Calculated properties

wurtzite AlN (P63mc), B on Al's site next to C on N's site, charge 0, spin 1/2, about C1 symmetry, nucleus: Al with 3 N at 1.87 to 1.90 Å and 1 C at 2.00 Å, 2.0 Å from the atom with the most spin; r2SCAN on HSE06 geometries; ²⁷Al quadrupolar coupling constant: 4.13 MHz; Voronoi spin population of the atom: 0.008 electrons
alpha-Al2O3 (R-3c, rhombohedral), iridium interstitial (Ir_i), charge -2, spin 1/2, about C1 symmetry, nucleus: Al with 4 O at 1.76 to 1.90 Å and 1 Ir at 2.25 Å, 2.25 Å from the atom with the most spin; DD-PBE0 on HSE06 geometries (remark: a lower, rearranged state exists); ²⁷Al quadrupolar coupling constant: 8.40 MHz; Voronoi spin population of the atom: 0.000 electrons